Compound  Case  Theory  Remark  Coverage-induced shift of the transition-state energy from its clean-surface value, both relative to the gas phase [eV]
reaction Rh(acac)(cod)* → Rh(CH3C(O)CHC(CH2)O)(cod)* + H* on Rh(111) precovered with 11.4 Al per nm²  1.57 nm² cell, acac: acetylacetonate, cod: 1,5-cyclooctadiene  rev-vdW-DF2  this method missed its lab check on clean surfaces' barriers; the layer has a lower arrangement that the search missed; the surface itself rearranges; the search may have missed a lower arrangement of the layer; it binds differently on the clean surface  -0.38
CH3OH* → CH2OH* + H* on Ru(0001) with 1.3 hfac ligands per nm² preadsorbed  1.59 nm² cell, hfac: hexafluoroacetylacetonate  r2SCAN+rVV10//rev-vdW-DF2  the same calculation in rev-vdW-DF2 missed its lab check on clean surfaces' barriers; the clean surface's cell may differ in width  -0.31
surface reaction Mo(CH2CHCHCH2)3_ads → Mo(CH2CHCHCH2)2(CH2CHCCH2)_ads + H_ads on Mo(110) with 11.4 × 10¹⁴ cm⁻² of preadsorbed H  1.75 nm² of surface per periodic cell  r2SCAN+rVV10//rev-vdW-DF2  the same calculation in rev-vdW-DF2 missed its lab check on clean surfaces' barriers; the clean surface was searched harder than the layer  3.28
bond-breaking step H2O* → OH* + hydrogen adatom on iridium (111) with a preadsorbed CH2CHCH2 density of 2.9 nm⁻²  1.03 nm² of surface per periodic cell  optB88-vdW//rev-vdW-DF2  the same calculation in rev-vdW-DF2 missed its lab check on clean surfaces' barriers; it binds differently on the clean surface  -0.01